Calculations on the gas-phase dissociative electron attachment e⁻ + AlMe2(OtBu) → AlMe2 + OtBu⁻ with PBE0-D3(BJ)//ωB97X-D3(BJ) (remark: not checked against measurements) yield an E<sub>th</sub> (thermochemical, 0 K) of 3.15 eV.

With ωB97M-V//ωB97X-D3(BJ), we obtain for the gas-phase ion-pair formation e⁻ + LaMe2(OH) → LaMe(OH)⁺ + CH3⁻ + e⁻ (remark: not checked against measurements) an E<sub>th</sub> (thermochemical, 0 K) of 7.68 eV.

Calculations on the gas-phase dissociative ionization e⁻ + 1-C6H12 → CH2CHCH2CH2CH2⁺ (rearranged) + CH3 + 2 e⁻ (parent molecule: 1-hexene) with ωB97M-V//ωB97X-D3(BJ) yield an E<sub>th</sub> (thermochemical, 0 K) of 10.49 eV.

With PBE0-D3(BJ)//ωB97X-D3(BJ), we obtain for the gas-phase dissociative electron attachment e⁻ + RuCp(CO) → RuCp⁻ + CO (remark: not checked against measurements; a ground state's spin is unsure) an E<sub>th</sub> (thermochemical, 0 K) of 1.96 eV.

With r2SCAN-D4//ωB97X-D3(BJ), we obtain for the gas-phase dissociative electron attachment e⁻ + CoCl2(NH2) → CoCl(NH2)⁻ + Cl (remark: not checked against measurements) an E<sub>th</sub> (thermochemical, 0 K) of 1.17 eV.

Calculations on the gas-phase ion-pair formation e⁻ + GaMe2(nPr) → GaMe2⁺ + nPr⁻ + e⁻ with PBE0-D3(BJ)//ωB97X-D3(BJ) (remark: not checked against measurements) yield an E<sub>th</sub> (thermochemical, 0 K) of 9.02 eV.

Calculations on the gas-phase dissociative ionization e⁻ + ZnMeCl → ZnCl + CH3⁺ + 2 e⁻ with B2GP-PLYP-D3(BJ)//ωB97X-D3(BJ) (remark: not checked against measurements) yield an E<sub>th</sub> (thermochemical, 0 K) of 12.90 eV.

Calculations on electron-impact dissociative attachment of AsH<sub>2</sub>Cl gas forming AsH<sub>2</sub> and Cl⁻ with CCSD(T)//ωB97X-D3(BJ) (remark: not checked against measurements) yield an E<sub>th</sub> (thermochemical, 0 K) of -0.45 eV.

With PBE0-D3(BJ)//ωB97X-D3(BJ), we obtain for the gas-phase dissociative ionization e⁻ + SiCl2(py) → SiCl2⁺ + pyridine + 2 e⁻ (py: pyridine) (remark: not checked against measurements) an E<sub>th</sub> (thermochemical, 0 K) of 10.56 eV.

Calculations on the gas-phase dissociative electron attachment e⁻ + Mg(OAc) → Mg + OAc⁻ with r2SCAN-D4//ωB97X-D3(BJ) (remark: not checked against measurements) yield an E<sub>th</sub> (thermochemical, 0 K) of 0.71 eV.

Calculations on the electron-attachment-induced fragmentation of vapor-phase SOCl<sub>2</sub> into SCl<sub>2</sub>⁻ and neutral O with r2SCAN-D4//ωB97X-D3(BJ) (remark: not checked against measurements) yield an E<sub>th</sub> (thermochemical, 0 K) of 2.41 eV.

Calculations on the gas-phase dissociative ionization e⁻ + RhCp(PF3) → Rh(PF3)⁺ + Cp + 2 e⁻ with r2SCAN-D4//ωB97X-D3(BJ) (remark: not checked against measurements; a ground state's spin is unsure) yield an E<sub>th</sub> (thermochemical, 0 K) of 10.73 eV.

With CCSD(T)//ωB97X-D3(BJ), we obtain for electron-impact dissociative attachment of SnF<sub>2</sub>Cl gas forming SnF<sub>2</sub> and Cl⁻ (remark: not checked against measurements) an E<sub>th</sub> (thermochemical, 0 K) of -2.03 eV.

With ωB97M-V//ωB97X-D3(BJ), we obtain for the gas-phase dissociative ionization e⁻ + APTES → CH3CH2OSi(CH2CH2CH2)(OCH2CH3)2 + NH2⁺ + 2 e⁻ (parent molecule: (3-aminopropyl)triethoxysilane) (remark: not checked against measurements) an E<sub>th</sub> (thermochemical, 0 K) of 14.77 eV.

Calculations on the gas-phase dissociative ionization e⁻ + Ag(MeCp) → Ag⁺ + MeCp + 2 e⁻ with ωB97M-V//ωB97X-D3(BJ) (remark: not checked against measurements) yield an E<sub>th</sub> (thermochemical, 0 K) of 8.70 eV.

Calculations on the gas-phase ion-pair formation e⁻ + MoCp(allyl)(CO) → MoCp(CO)⁺ + allyl⁻ + e⁻ with r2SCAN-D4//ωB97X-D3(BJ) (remark: not checked against measurements; a ground state's spin is unsure) yield an E<sub>th</sub> (thermochemical, 0 K) of 9.35 eV.

With r2SCAN-D4//ωB97X-D3(BJ), we obtain for the gas-phase dissociative ionization e⁻ + TaCl2(OMe) → TaCl2⁺ + OCH3 + 2 e⁻ (remark: not checked against measurements) an E<sub>th</sub> (thermochemical, 0 K) of 12.62 eV.

Calculations on the process MnBr<sub>3</sub>(g) + e⁻ → MnBr<sub>2</sub>(g) + Br⁺(g) + 2e⁻ with r2SCAN-D4//ωB97X-D3(BJ) (remark: not checked against measurements) yield an E<sub>th</sub> (thermochemical, 0 K) of 13.55 eV.

With B2GP-PLYP-D3(BJ)//ωB97X-D3(BJ), we obtain for electron-impact dissociative attachment of PH<sub>2</sub>(NH<sub>2</sub>) gas forming PH(NH<sub>2</sub>) and H⁻ (remark: not checked against measurements; a structure keeps a stray imaginary mode) an E<sub>th</sub> (thermochemical, 0 K) of 2.57 eV.

With PBE0-D3(BJ)//ωB97X-D3(BJ), we obtain for the electron-attachment-induced fragmentation of vapor-phase TaO<sub>2</sub>Cl into TaOCl⁻ and neutral O (remark: not checked against measurements) an E<sub>th</sub> (thermochemical, 0 K) of 5.05 eV.

Calculations on the gas-phase dissociative ionization e⁻ + TiMeF2 → TiMeF⁺ + F + 2 e⁻ with B2GP-PLYP-D3(BJ)//ωB97X-D3(BJ) (remark: not checked against measurements) yield an E<sub>th</sub> (thermochemical, 0 K) of 13.69 eV.

Calculations on the gas-phase dissociative ionization e⁻ + MoHCl4 → MoCl4⁺ + H + 2 e⁻ with B2GP-PLYP-D3(BJ)//ωB97X-D3(BJ) (remark: not checked against measurements) yield an E<sub>th</sub> (thermochemical, 0 K) of 9.90 eV.

Calculations on the gas-phase dissociative ionization e⁻ + InMeF → InF⁺ + CH3 + 2 e⁻ with B2GP-PLYP-D3(BJ)//ωB97X-D3(BJ) (remark: not checked against measurements) yield an E<sub>th</sub> (thermochemical, 0 K) of 10.47 eV.

Calculations on the gas-phase dissociative ionization e⁻ + n-C3F7I → CF2ICF2 + CF3⁺ + 2 e⁻ (parent molecule: heptafluoro-1-iodopropane) with B2GP-PLYP-D3(BJ)//ωB97X-D3(BJ) (remark: this method's mean absolute error is over its lab check's limit) yield an E<sub>th</sub> (thermochemical, 0 K) of 12.78 eV.

Calculations on electron ionization of gaseous PS with loss of a neutral sulfur atom to leave P⁺ + 2e⁻ with B2GP-PLYP-D3(BJ)//ωB97X-D3(BJ) (remark: not checked against measurements) yield an E<sub>th</sub> (thermochemical, 0 K) of 14.73 eV.

Calculations on the gas-phase dissociative ionization e⁻ + Rh(EtCp)(CO) → Rh(CO)⁺ + EtCp + 2 e⁻ with B2GP-PLYP-D3(BJ)//ωB97X-D3(BJ) (remark: not checked against measurements; a ground state's spin is unsure) yield an E<sub>th</sub> (thermochemical, 0 K) of 11.24 eV.

With r2SCAN-D4//ωB97X-D3(BJ), we obtain for the gas-phase dissociative electron attachment e⁻ + BMe2Br → BMe2⁻ + Br (remark: not checked against measurements) an E<sub>th</sub> (thermochemical, 0 K) of 4.62 eV.

Calculations on the CF<sub>2</sub>C⁻ + CF channel of dissociative attachment to C<sub>3</sub>F<sub>3</sub> in the gas phase (parent molecule: trifluoropropargyl radical) with PBE0-D3(BJ)//ωB97X-D3(BJ) (remark: not checked against measurements) yield an E<sub>th</sub> (thermochemical, 0 K) of 3.34 eV.

Calculations on the gas-phase dissociative electron attachment e⁻ + SnMe3(NHMe) → SnMe3 + NHMe⁻ with ωB97M-V//ωB97X-D3(BJ) (remark: not checked against measurements) yield an E<sub>th</sub> (thermochemical, 0 K) of 2.58 eV.

With PBE0-D3(BJ)//ωB97X-D3(BJ), we obtain for the gas-phase dissociative ionization e⁻ + AlBr3(SMe2) → AlBr3 + Me2S⁺ + 2 e⁻ (remark: not checked against measurements) an E<sub>th</sub> (thermochemical, 0 K) of 9.78 eV.

With r2SCAN-D4//ωB97X-D3(BJ), we obtain for the gas-phase dissociative ionization e⁻ + CdMe2 → CdMe + CH3⁺ + 2 e⁻ (remark: not checked against measurements) an E<sub>th</sub> (thermochemical, 0 K) of 12.58 eV.

Calculations on the gas-phase ion-pair formation e⁻ + GeCl(OEt) → GeCl⁻ + OEt⁺ (rearranged) + e⁻ with B2GP-PLYP-D3(BJ)//ωB97X-D3(BJ) (remark: not checked against measurements) yield an E<sub>th</sub> (thermochemical, 0 K) of 9.04 eV.